DFT results

MACE-MPA-0 (machine-learned potential) gives BaCuPd2O4 in Ama2 a formation energy from the elements of -1.1 eV atom⁻¹. MACE-MPA-0 (machine-learned potential) predicts that Sn_{As} (site 2 of 2) in Ga2AsSb in P1 (1 in 8) has a ΔE_sub of 0.9 eV.